Computed values

LDA run on Ge2PBr, sheet, +2% biaxial strain in its plane finished: elastic strain energy = 4.827 meV per atom, average in-plane stress (tensile positive) = 1.816 N/m
r²SCAN run on trigonal ordered In0.5Ga0.5P0.5As0.5 in #156, -0.8% biaxial strain in the (0001) plane finished: elastic strain energy = 1.493 meV per atom, direction-averaged in-plane stress σ_ip (positive for tension) = -1.211 GPa